Crystal, Case, Method, Remark, ΔEsw (switching barrier) [meV per formula unit], "Reaction energy of polarization switching, E_final − E_initial, without dopant rearrangement [meV per formula unit]"
"wz-Zn₀.₆₇Mg₀.₃₃O with Al and compensating vacancies on 8.33% and 4.17% of the cation lattice sites, respectively", "unstressed, one Zn₂₆Mg₁₆Al₄O₄₈ SQS, uniform polarity inversion across the flat-layer hexagonal state", r2SCAN, not checked against measurements, 37.0, 17.6